Within HSE06, orthorhombic La2Br4ICl (Amm2) (remark: doubtful: it relaxed to a cell whose proportions differ from the given one's by over 8%) is found to have a theoretical band gap of 3.6 eV. Within rVV10, BrCl (Cmcm) (-1% biaxial strain in the (100) plane) (remark: doubtful: it relaxed to a cell whose proportions differ from the given one's by over 8%) is found to have an energy relative to the unstrained cell of 0.897 meV/atom and a mean in-plane stress, positive in tension of -0.494 GPa.